Simulation summary

Task: estimate the DFT (PBEsol) result for Cs2Ge2O3 (space group R-3m).
Answer: lowest Γ-point phonon frequency excluding acoustic modes (imaginary reported as negative) -43.35 cm⁻¹

Task: estimate the HISS result for Ba$_{4}$Cu$_{2}$AsP (space group P2/m) (using the Ba$_{4}$Au$_{2}$AsP cell parameters).
Answer: calculated band gap E$_{g}$ 1.30 eV

Q: What does AM05 give for Li$_{2}$BaCaSb$_{2}$ (space group P$\bar{3}$m1)?
A: The lowest Γ-point phonon frequency excluding acoustic modes (imaginary reported as negative) is 69.64 cm⁻¹.

Task: estimate the PET-OMat-S (machine-learned potential) result for Rh$_{3}$Al$_{5}$ (space group P$\bar{6}$m2).
Answer: bulk elastic modulus 124 GPa

Task: estimate the r²SCAN+D3(BJ) result for Ga4S4TeSe (space group Imm2).
Answer: electron band mass 0.45 m0

Task: estimate the DFT (r2SCAN) result for BaCuZn$_{3}$ (space group I4mm) (using the BaPtZn$_{3}$ cell parameters).
Answer: c-axis resistivity–mean free path product 20.20 10⁻¹⁶ Ω m²

Q: What does DFT (PBEsol) give for PdAlSb (space group F-43m)?
A: The lowest Γ-point phonon frequency excluding acoustic modes (imaginary reported as negative) is 166.7 cm⁻¹.

Task: estimate the DFT (PBEsol) result for Ga$_{2}$Al$_{2}$N$_{3}$As (space group P3m1) ((0001)-plane biaxial strain: +3%) (remark: without LO-TO splitting).
Answer: ω$_{max}$(Γ) 681 cm⁻¹